* intermetallic NbRhCoGa (I4̄m2), neutral Co-on-Nb antisite defect, 32-atom cell: DFT (PBEsol) density of states within about 0.4 eV of the Fermi level 0.627 states/eV per atom